DFT results

(101)-oriented ZnAg4Ca5 surface (P4/mmm, no. 123), 7.2 Å thick film / PBEsol / surface energy 0.82 J/m²
K2NaCrF6 (Fm-3m), (110) surface, 5.8 Å film / r2SCAN / calculated band gap 3.36 eV
Ba7Al4Ge9 (Fmm2), neutral Ge vacancy (site 2 of 5), 40-atom cell, from the pure elements / PBEsol / formation energy 1.55 eV
Sr4PSe2 (Cmcm, no. 63), Te_P defect, site fraction 1/6 / r2SCAN / lattice constant a 4.377 Å / lattice constant b 14.39 Å / lattice constant c 14.76 Å / mean distance from the doped site to its 6 nearest neighbours 3.361 Å / change in volume per atom 1.366 %
Zr2TaWC4 (P2/m), neutral Ta-on-W antisite, 32-atom cell / r²SCAN+SOC / density of states within about 0.4 eV of the Fermi level 0.280 states/eV per atom
PtNb2Zr (Ama2, no. 40) / r²SCAN-L / volume 18.3 Å³ per atom
In6Al2N5P3 (Cm), neutral In vacancy (site 6 of 6), 32-atom cell / r2SCAN / density of states within about 0.4 eV of the Fermi level 0.340 states/eV per atom
CoSn8 (P31m), neutral Sn interstitial, 27-atom cell, Co-rich / r2SCAN (remark: doubtful) / formation energy -0.36 eV
(110)-oriented Ir2Sc3Mg surface (P4/mmm, no. 123), 4.4 Å thick film / r2SCAN / work function 3.53 eV
Cd2Cu4Si2Te5S3 (P1, no. 1) / r2SCAN / calculated band gap 0.57 eV
RhZrAs (F-43m, no. 216), neutral V_As defect, 24-atom simulation cell, with respect to the elemental phases / AM05 (remark: doubtful: it includes the strain energy of another functional's geometry) / formation energy 4.89 eV
NiCoY2B2N2 (P-4m2, no. 115), neutral Co_i defect, 32-atom simulation cell, with respect to the elemental phases / MACE-MPA-0 (machine-learned potential) (remark: doubtful) / formation energy 4.10 eV
FeVO4 (Pnc2), Pb substituting for Fe, 1 in 4 / PBEsol+DMFT (remark: not the ground state) / largest lasting moment of a d shell in the paramagnet 4.659 μB / largest instantaneous moment of a d shell 4.696 μB
(11-20)-oriented AlCu5AgPt surface (R3m, no. 160), 6.2 Å thick film / PBEsol / work function 4.83 eV
Ag2Au5 (P-1, no. 2), neutral Au_Ag defect, Ag-rich limit, 28-atom supercell / r2SCAN / formation energy 0.22 eV
NiTiZr2 (P4mm, no. 99) / MACE-MPA-0 (machine-learned potential) / shear modulus (Hill average) 30.22 GPa / Young's modulus (Hill average) 82.81 GPa / elastic constant C11 159.5 GPa / elastic constant C12 70.75 GPa / elastic constant C13 92.25 GPa / elastic constant C33 128.2 GPa
Ni2CoRu (P-6m2, no. 187) / PBEsol / formation energy 0.13 eV per atom
MgZn6S7 (R3m), neutral Zn vacancy (site 4 of 6), 42-atom cell / r²SCAN+rVV10 (remark: doubtful: the moment doesn't fit the electron count, so bands are partly filled on this k-mesh) / net spin moment of the cell 1.75 μB / largest spin moment on one atom 0.265 μB
Sn2Pd9Fe (P4/mmm, no. 123), neutral O_i defect, periodic cell with 24 atoms / HSE12s / net spin moment of the cell 9.334 μB / largest spin moment on one atom 4.056 μB
(010)-oriented BiSc6Se3 surface (P2_1/m, no. 11), 7.7 Å thick film / optB88-vdW (remark: doubtful: it includes the strain energy of another functional's geometry) / surface energy 1.04 J/m²
SrPd2ZnAl (I-4m2), (100) surface, 4.2 Å film / OFR2 (remark: doubtful: it includes the strain energy of another functional's geometry) / surface energy 1.02 J/m²
GdIn (R-3m) / AM05+U / density of states within about 0.4 eV of the Fermi level 0.658 states/eV per atom / spin polarisation near the Fermi level 11.72 % / largest spin moment on one atom 6.960 μB
Fe3MnSe4 (P-42m, no. 111) / GAM / density of states within about 0.4 eV of the Fermi level 0.819 states/eV per atom / spin polarisation near the Fermi level 24.96 % / largest spin moment on one atom 3.076 μB
Ni12Co3Fe (P4/mmm, no. 123), Mn_Co defect (site 1 of 2), 16.7% Mn substitution / PBEsol / density of states within about 0.4 eV of the Fermi level 1.218 states/eV per atom / spin polarisation near the Fermi level -65.12 % / net spin moment of the cell 32.87 μB / largest spin moment on one atom 3.141 μB